DFT results

According to PBEsol+D3, LiLa2CuO2S2 (P-4m2) (+1.6% isotropic strain within the (100) plane) has a calculated E_g of 2.02 eV.

At the PET-OMat-S (machine-learned potential) level, Mg2PtRhCu4 intermetallic (I4/mmm) shows a transverse wave speed c_T in a polycrystalline solid of 2.466 km/s and a Debye temperature Θ_D from the average sound velocity of 342.4 K.